Computed values

Calculations on Al replacing Zn in ordered Mg0.5Zn0.5Se (P-4m2) (ordered compound, μ_i set to the pure elements) with rev-vdW-DF2 with HSE06 band edges (remark: not checked against measurements) yield a formation energy with the Fermi level at midgap of -0.56 eV and a defect charge state q (E_F at midgap) of 1 e.

With HSE06-D3(BJ)//r2SCAN+rVV10, we obtain for the etch step *GaF + *NH + HF(g) + H2O(g) → *GaF-F + *NH-H + H2O(g) (HF splitting its H-F bond over GaF and NH, with H2O as the proton's relay) on GaN(10-10) surface passivated with one fluorine atom on every top-layer gallium and one hydrogen atom on every top-layer nitrogen (cell area 0.99 nm²) (remark: the saddle covers only a later part of the step) a computed energy gap E_g of the thin slab with its surface states at the transition state of 3.85 eV.